Computed values

monoclinic Sr$_3$Cs$_2$Cl$_8$ (No. 12) by r²SCAN+rVV10 => hole mass along the b-axis 4.9 m₀, hole effective mass along a direction 22° from [10−1] 20 m₀, hole effective mass along a direction 20° from [101] 35 m₀
monoclinic BiLi$_3$Br$_6$ (No. 5) by r²SCAN+rVV10 => hole effective mass at 7° from the a* axis 1.0 m₀, hole eff. mass (7° from c) 1.8 m₀, hole mass along the b-axis 2.5 m₀
jarandolite (CaB$_3$O$_7$H$_3$) by r²SCAN => hole mass along the b-axis 7.3 m₀, hole effective mass along a direction 12° from [101] 8.6 m₀, hole effective mass along a direction 20° from [10−1] 16 m₀
monoclinic NaHIBr (No. 8) by r²SCAN+rVV10 => effective hole mass along a direction 11° from the a axis 1.1 m₀, hole mass along the b-axis 2.1 m₀, hole effective mass at 11° from the normal to the ab plane 5.6 m₀
monoclinic V$_4$Ga$_2$O$_9$ (No. 15) by r²SCAN+U => hole mass along the b-axis 4.8 m₀, hole effective mass along [001] 50 m₀
KNaLi2(SO4)2 (P212121) by r²SCAN => hole mass along the b-axis 3.7 m₀
triclinic AlKBr$_6$ (No. 1) by r²SCAN+rVV10 => effective hole mass along a direction 7° from the a axis 3.8 m₀, hole effective mass along a direction 25° from [111] 7.9 m₀, hole effective mass along a direction 14° from [01−1] 12 m₀
MnCrSnO6 (P42nm) by r²SCAN+U => valence-band hole effective mass within the ab plane 8.7 m₀, hole effective mass along [001] 9.5 m₀
triclinic C$_{10}$H$_{13}$N$_2$O$_7$Re (No. 2) by r²SCAN+rVV10 => effective hole mass along a direction 5° from the a axis 5.2 m₀, hole effective mass at 5° from the normal to the ab plane 28 m₀
triclinic Ni$_2$Ti$_3$VP$_6$O$_{24}$ (No. 1) by r²SCAN+U => hole effective mass along a direction 2° from [111] 44 m₀
monoclinic Cd$_2$Rb$_2$TeO$_6$ (No. 12) by r²SCAN => hole mass along the b-axis 3.8 m₀, effective hole mass along a direction 4° from the a axis 7.4 m₀, hole effective mass at 4° from the normal to the ab plane 36 m₀
triclinic CuBi$_2$F$_{12}$ (No. 2) by r²SCAN+rVV10 => hole effective mass at 18° from the a* axis 2.2 m₀, effective hole mass along a direction 18 degrees from the crystallographic b axis 17 m₀, hole effective mass at 8° from the normal to the ab plane 34 m₀
monoclinic BeFrCl$_3$ (No. 12) by r²SCAN+rVV10 => hole mass along the b-axis 3.6 m₀, hole effective mass at 6° from the normal to the ab plane 7.5 m₀, effective hole mass along a direction 6° from the a axis 33 m₀
triclinic C$_{18}$H$_{22}$N$_4$O$_6$ (No. 2) by r²SCAN+rVV10 => m$_h$* along [1−10] 12 m₀
KCaGeBr5 (C2/c, monoclinic) by r²SCAN+rVV10 => hole effective mass at 13° from the a* axis 0.48 m₀, hole eff. mass (13° from c) 3.7 m₀, hole mass along the b-axis 8.1 m₀
orthorhombic Mo$_2$YbKO$_8$ (No. 60) by r²SCAN => hole effective mass along [001] 2.1 m₀, m$_h$* along a 2.5 m₀
PdO2 (P-3m1) by r²SCAN+rVV10 => valence-band hole effective mass within the ab plane 2.9 m₀, hole effective mass along [001] 4.6 m₀
monoclinic lithium triniobate (LiNb$_3$O$_8$) (No. 15) by r²SCAN => effective hole mass along a direction 6° from the a axis 1.5 m₀, hole effective mass at 6° from the normal to the ab plane 4.3 m₀, hole mass along the b-axis 8.7 m₀
trigonal V$_2$LuK$_2$RbO$_8$ (No. 164) by r²SCAN => valence-band hole effective mass within the ab plane 6.3 m₀, hole effective mass along [001] 4.1 m₀
orthorhombic PuLiRbTe$_3$ (No. 63) by r²SCAN+rVV10 => hole effective mass along [001] 0.87 m₀, m$_h$* along a 3.2 m₀, hole mass along the b-axis 24 m₀
trigonal NiLa$_2$SiI$_2$ (No. 156) by r²SCAN+rVV10 => valence-band hole effective mass within the ab plane 0.59 m₀
trigonal Mn$_2$Ba$_2$F$_{11}$ (No. 145) by r²SCAN+U => hole effective mass along [001] 15 m₀
orthorhombic NpYLiS$_4$ (No. 74) by r²SCAN+rVV10 => hole mass along the b-axis 1.7 m₀, hole effective mass along [001] 6.5 m₀, m$_h$* along a 13 m₀
orthorhombic dibasic lead sulfate (Pb$_3$O$_2$(SO$_4$)) (No. 63) by r²SCAN+rVV10 => hole effective mass along [001] 4.1 m₀, hole mass along the b-axis 9.4 m₀, m$_h$* along a 16 m₀